tetragonal ClK$_2$N$_3$ (P4/mbm) | r²SCAN shifted to the HSE06 gap | photon energy hν at the 1 per micron onset of direct absorption 5.74 eV | computed absorption onset energy minus bandgap 0.66 eV | photon energy hν at the 10 per micron onset of direct absorption 6.11 eV | optical absorption coefficient for vertical transitions at a wavelength of 589 nm 0.00 per μm | limiting efficiency of a 0.5-micrometre-thick solar cell based on the direct absorption spectrum 0.0 %
trigonal AcO$_6$SbSn (P-31c) | r²SCAN shifted to the HSE06 gap | static refractive index n(0) 1.85 | ε$_∞$ 3.41 | index of refraction at 589 nm 1.87 | birefringence in the long-wavelength limit 0.023 | refractive-index anisotropy at 589 nm 0.024 | ν$_d$ 46
monoclinic As$_2$K$_3$LaO$_8$ (P2$_1$) | r2SCAN meta-GGA | VB1–VB2 splitting 0.00 eV
La8RuIn2 (C2/m) | r2SCAN meta-GGA | absorptive part of the interband relative permittivity at 0.5 eV 69 | absorptive part of the interband relative permittivity at 0.75 eV 53 | absorptive part of the interband relative permittivity at 1 eV 42 | absorptive part of the interband relative permittivity at 1.25 eV 35 | absorptive part of the interband relative permittivity at 1.5 eV 32 | absorptive part of the interband relative permittivity at 2 eV 24
rhombohedral Ba$_8$Sb$_6$Sr (R-3) | r²SCAN + spin-orbit coupling | spin splitting of the valence band 0.00 meV | k-linear spin-splitting coefficient of the valence band 0.00 eV Å | conduction-band spin splitting Δ$_c$ 0.00 meV | coefficient α of the linear-in-k spin splitting in the conduction band 0.00 eV Å
SrSn5 (Immm) | r2SCAN meta-GGA | volume-normalized absorption cross section of a small nanosphere in water (400–700 nm) 11 μm²/μm³ | volume-normalized absorption cross section of a small nanosphere in water (700–1350 nm) 2.6 μm²/μm³
Mg4MnRh5 (P4/mmm) | r2SCAN meta-GGA | Mn–Rh nearest-neighbor distance 2.62 Å | Mg–Rh nearest-neighbor distance 2.66 Å
tetragonal CoCrP$_2$Sr (I-4m2) | r2SCAN meta-GGA | unscreened plasma frequency 2.57 eV | v$_F$,rms 3.35 ×10⁵ m/s | resistivity–mean free path product (ρλ) 26.9 ×10⁻¹⁶ Ω m² | lowest plasma frequency ω$_p$ 2.09 eV | ħω_p (max) 2.78 eV | best-axis ρλ 24.5 ×10⁻¹⁶ Ω m²